Computed values

InGa3AlN5 [Imm2] / GGA-PBEsol / energy of formation: -0.60 eV/atom